formula & space group & system & theory & remark & result & experiment \\
\hline
Ag-Ni compound AgNi7 & P4/mmm, #123 & - & SevenNet-l3i5 (machine-learned potential) & - & lowest optical phonon at the zone centre (negative if imaginary) 65.78 cm⁻¹ & - \\
Zn4AuCuLa2Ge2 & Amm2, #38 & - & r2SCAN+D3(BJ) & - & density of states within about 0.4 eV of the Fermi level 0.372 states/eV per atom & - \\
rocksalt hafnium monocarbide & - & - & DFT (PBEsol) & - & bulk modulus 256 GPa & bulk modulus 242 GPa (B1 NaCl, 298 K) \\
CaMgBiBr & R-3m & - & evGW0@r2SCAN & - & calculated smallest direct gap 2.303 eV & - \\
Nb-Rh-Au compound NbRhAu & I4mm, #107 & - & DFT (r2SCAN) & - & density of states within about 0.2 eV of the Fermi level 0.583 states/eV per atom; mean Fermi velocity 3.804 10⁵ m/s; Drude plasma energy (mean over directions) 4.162 eV; Drude plasma energy (in the basal plane) 4.301 eV; Drude plasma energy (along c) 3.870 eV; resistivity times mean free path, ρλ (mean over directions) 13.30 10⁻¹⁶ Ω m² & - \\
ZrRu4Si3 & P4/mmm & - & MACE-MPA-0 (machine-learned potential) & - & bulk modulus 271 GPa & - \\
zinc copper oxide ZnCu3O4 & Pm-3m, #221 & - & PBEsol+DMFT & - & largest lasting moment of a d shell in the paramagnet 0.921 μB; largest instantaneous moment of a d shell 0.962 μB & - \\
ordered Cd0.4Zn0.6S0.4Te0.6 & R3m, #160 & at p = 1.5 GPa & Stillinger-Weber (force field) & without LO-TO splitting & highest zone-center phonon 424 cm-1 & - \\
CrC & Fm-3m & - & r2SCAN-L & - & magnetic moment 0.91 μB/atom & - \\
CdHg2Mn2O5 & R3m & on the lattice of CdHg2Zn2O5 & DFT (r2SCAN) & - & mean distance to the nearest neighbour 2.052 Å; mean distance from the Mn site to its 4 nearest neighbours 1.995 Å & - \\
Ru-Cu-Al compound Ru2CuAl & Pmmm, #47 & - & PET-OMAD-S (machine-learned potential) & - & shear modulus (Hill average) 80.47 GPa; Young's modulus (Hill average) 214.9 GPa; Poisson's ratio (Hill average) 0.335; longitudinal speed of sound in a polycrystal 5.852 km/s; transverse speed of sound in a polycrystal 2.914 km/s; elastic Debye temperature 415.9 K & - \\
W-Ir-Rh compound W2IrRh5 & Amm2, #38 & - & DFT (LDA) & - & density of states within about 0.4 eV of the Fermi level 0.697 states/eV per atom & - \\
GaW4GeC2 & P-6m2, #187 & - & DFT (PBEsol) & without LO-TO splitting & highest zone-center phonon 642 cm-1 & - \\
Ruddlesden–Popper Cd2Cs3Cl7 & - & - & hybrid DFT (HSE06) & without LO-TO splitting & highest zone-center phonon 219 cm-1 & - \\
Sr-Li-Bi compound SrLiBi & P63/mmc, #194 & - & MACE-MPA-0+D3(BJ) (machine-learned potential) & - & volume 27.8 Å³/atom & - \\
MgGeAsP & I212121, #24 & - & PBEsol+D3(BJ) & doubtful & mean electronic relative permittivity 10.64; long-wavelength refractive index (mean over directions) 3.263 & - \\
tantalum niobium silver chloride TaNbAgCl12 & P1, #1 & - & rVV10 & - & bulk modulus 19 GPa & - \\
barium antimonate (BaSb2O6) & P4/mmm, #123 & - & DFT (PBEsol) & - & density of states within about 0.2 eV of the Fermi level 0.255 states/eV per atom & - \\
ZnN2F2 & C2/m, #12 & - & HSE06+D3(BJ) & - & volume 14.2 Å³/atom & - \\
ZnPb3S3Te & R3m, #160 & - & BLYP & doubtful: it relaxed to a cell whose proportions differ from the given one's by over 8% & bulk modulus 17 GPa & - \\
Ta-Re compound Ta5Re & P4/mmm, #123 & - & SevenNet-l3i5 (machine-learned potential) & - & elastic constant C44 19.28 GPa; Poisson's ratio (Hill average) 0.446; longitudinal speed of sound in a polycrystal 3.833 km/s; transverse speed of sound in a polycrystal 1.201 km/s; elastic Debye temperature 156.6 K & - \\
Pt-Pd-Cd compound PtPd2Cd & Cmmm, #65 & - & HSE12s & - & calculated band gap 0.00 eV & - \\
calcium ruthenium zinc oxide Ca2RuZnO6 & I4/m, #87 & in the unit cell of Sr2RuZnO6 & DFT (PBEsol) & - & density of states within about 0.2 eV of the Fermi level 0.416 states/eV per atom; spin polarisation near the Fermi level 96.32 %; largest spin moment on one atom 1.098 μB & - \\
lanthanum zinc nitride LaZnN & P42/mmc, #131 & - & DFT (PBEsol) & - & resistivity times mean free path, ρλ (in the basal plane) 11.65 10⁻¹⁶ Ω m²; resistivity times mean free path, ρλ (along c) 24.40 10⁻¹⁶ Ω m²; Poisson's ratio (Hill average) 0.284; longitudinal speed of sound in a polycrystal 4.975 km/s; transverse speed of sound in a polycrystal 2.730 km/s; elastic Debye temperature 347.9 K & - \\
ordered Y3ZnAl1.5In0.5 & I4mm, #107 & - & DFT (r2SCAN) & - & volume 23.7 Å³/atom & - \\
Sc-Cu-Al compound ScCu2Al3 & P6/mmm, #191 & - & HSE03 & - & volume 15.8 Å³/atom & - \\
hafnium zirconium nitride Hf3ZrN & Pm-3m, #221 & - & DFT (LDA) & - & volume 17.3 Å³/atom & - \\
Zr4C2SbS & P-6m2 & - & r2SCAN-L & - & volume 16.8 Å³/atom & - \\
TiNbGeSi3 & C2, #5 & - & hybrid DFT (HSE06) & - & volume 14.6 Å³/atom & - \\
ordered CaZn0.5Cd0.5Si & C2/m, #12 & - & DFT (r2SCAN) & - & formation energy -0.46 eV/atom & - \\
Sc2GaAl & Pmma & - & DFT (LDA) & - & density of states within about 0.2 eV of the Fermi level 0.456 states/eV per atom & - \\
Ni2InAuSn2 & P-4m2 & - & BEEF-vdW & - & volume 20.0 Å³/atom & - \\